Calculated properties

| Crystal | Space group | Case | Method | Remark | Work function [eV] |
|---|---|---|---|---|---|
| Zn2SnAs3 (zinc tin arsenide) | No. 9 | (010) slab, film thickness 12.2 Å | HISS | - | 5.64 |
| intermetallic MgYPd4Sn2 (11-20) surface | No. 166 | film thickness 9.2 Å | DFT-r2SCAN | - | 3.89 |
| intermetallic Au2Cu13 (001) surface | No. 2 | film thickness 11.0 Å | DFT-HSE06 | - | 4.40 |
| intermetallic HfZr2 (10-10) surface | No. 191 | film thickness 12.9 Å | r2SCAN+D3(BJ)-ATM | - | 3.17 |
| U2N2Te (101) surface | No. 139 | film thickness 3.7 Å | PBEsol+SOC | - | 2.56 |
| intermetallic ZrNbGa (100) surface | No. 139 | film thickness 7.6 Å | DFT-PBEsol | - | 3.76 |
| intermetallic SrAgZn2In (100) surface | No. 44 | film thickness 6.5 Å | HISS | - | 3.44 |
| Au3InSb2 (gold indium antimonide) | No. 139 | (100) slab, film thickness 4.0 Å | DFT-r2SCAN | doubtful | 4.89 |